Simulation summary

| crystal | space group | theory | magnetic moment [μ_B/atom] |
|---|---|---|---|
| hexagonal TaSi2P4 | #194 | r2SCAN+D4 | 0.00 |